First-principles data

Task: estimate the DFT-PBEsol result for Ta2VN3 [Amm2].
Answer: theoretical band gap 0.00 eV

Q: What does DFT (LDA) give for intermetallic Nb5Ru [P4/mmm]?
A: The density of states within about 0.2 eV of the Fermi level is 0.811 states/eV per atom.

Task: estimate the DFT-HSE06 result for intermetallic ZrVMo [P3m1] (remark: without LO-TO splitting).
Answer: highest zone-center phonon frequency 252 cm-1

Q: What does PET-MAD-S 1.6 (machine-learned potential) give for the lithium gold telluride LiAuTe [F-43m]?
A: The longitudinal speed of sound in a polycrystal is 3.141 km/s, the transverse speed of sound in a polycrystal is 1.502 km/s and the elastic Debye temperature is 178.2 K.

Task: estimate the MACE-MPA-0 (machine-learned potential) result for ZrVCo [Imma].
Answer: formation energy -0.24 eV/atom

Q: What does DFT-PBEsol give for Ag4Au2TaNbSe8 [P-4m2]?
A: The mean electron effective mass is 0.34 m_e.

Q: What does DFT-PBEsol give for the sodium lithium beryllium antimonide NaLiBe2Sb2 [P-3m1] ([11-20] axis strained uniaxially by +2.4%) (remark: without LO-TO splitting)?
A: The highest zone-center phonon frequency is 470 cm-1.

Q: What does AK13 give for Ga7NAs6 [R3]?
A: The hole mass (harmonic mean over directions) is 0.187 m_e.

Task: estimate the rVV10 result for BaGe2Br6 [C2/m].
Answer: mean electron effective mass 0.52 m_e

Q: What does DFT-PBEsol give for lanthanum lutetium oxide [P-6m2]?
A: The static dielectric constant is 14.2.
In experiments on LaLuO3 (perovskite, Pnma), the static permittivity is 22 (single crystal).

Task: estimate the DFT-PBEsol result for Sr2Pb4Sb3As [Cm] (remark: without LO-TO splitting).
Answer: highest zone-center phonon frequency 152 cm-1

Task: estimate the r²SCAN+D3(BJ) result for the calcium magnesium indium nitride CaMg2In2N4 [Cm].
Answer: theoretical band gap 1.06 eV

Task: estimate the SevenNet-0 (machine-learned potential) result for NbVO5 [Ama2].
Answer: volume 21.3 Å³/atom

Q: What does MACE-MPA-0 (machine-learned potential) give for ZnTeO4 [P2/c] (biaxial ε_∥ = +2.4%, (010) plane)?
A: The lowest optical phonon at the zone centre (negative if imaginary) is 88.24 cm⁻¹.

Q: What does DFT-PBEsol give for intermetallic MnFeZnAl3 [I4/mmm] (at the lattice parameters of MnFeAgAl3)?
A: The lowest optical phonon at the zone centre (negative if imaginary) is 90.43 cm⁻¹.

Task: estimate the EAM (force field) result for intermetallic Ti5Ag [Cmmm].
Answer: lowest optical phonon at the zone centre (negative if imaginary) 124.8 cm⁻¹

Task: estimate the DFT-r2SCAN result for KRbBi2S4 [C2].
Answer: theoretical band gap 1.94 eV

Task: estimate the MACE-MPA-0 (machine-learned potential) result for intermetallic LaCu2Pt3 [Cmmm].
Answer: lowest optical phonon at the zone centre (negative if imaginary) 57.62 cm⁻¹

Q: What does DFT-HSE06 give for L12 Ni3Ge (biaxial ε_∥ = -1.5%, (111) plane)?
A: The mean Fermi velocity is 1.911 10⁵ m/s, the energy relative to the unstrained cell is 6.557 meV/atom and the mean in-plane stress, positive in tension is -6.572 GPa.

Task: estimate the DFT-HSE06 result for the lanthanum lutetium scandium oxide La6LuScO2 [Fm-3m].
Answer: theoretical band gap 0.00 eV

Task: estimate the DFT-r2SCAN result for the strontium magnesium telluride Sr4MgTe5 [I4/mmm].
Answer: volume 35.7 Å³/atom

Task: estimate the DFT-HSE06 result for CdS [R3m].
Answer: theoretical smallest direct gap 2.168 eV
In the lab, CdS (greenockite, P63mc) shows a band gap of 2.4 eV.

Task: estimate the optB88-vdW result for the barium vanadium nickel phosphide BaVNiP2 [I-4m2] ((110)-plane biaxial strain: +1.6%, cell clamped out of plane).
Answer: net magnetic moment 0.20 μB/atom

Task: estimate the HLE17 result for the chromium gallium vanadium oxide CrGaV2O8 [C2/m].
Answer: largest spin moment on one atom 2.989 μB